First-principles data

rev-vdW-DF2 predicts that the reaction HfF4* + SiCl3* → HfF3* + SiCl3F* on Si-terminated HfSi(210) (axes b < c < a) (remark: further bonds break past the saddle) has a stretched Hf-F bond length in the TS geometry (bond breaking) of 2.67 Å, a length of the forming F-Si bond in the transition state of 2.00 Å, a TS imaginary mode frequency with a frozen slab (absolute value) of 118 cm⁻¹, a net Bader charge of the adsorbate at the transition state of -1.11 e and an E_ZPE(TS) − E_ZPE(IS) of -0.01 eV.